Compound, System, Method, Average bond length lav of Al [Å], Average bond length lav of Nb [Å]
P21/c monoclinic phase of HfO₂ with Al dopants on 6.25% of cation sites and Nb co-dopants on 6.25%, "film constrained in plane to the (001) net of the polar phase, biaxially strained by +2%, own lowest-energy orientation, alloy modeled by one Hf₂₈Al₂Nb₂O₆₄ SQS", r²SCAN+rVV10, 1.941, 2.035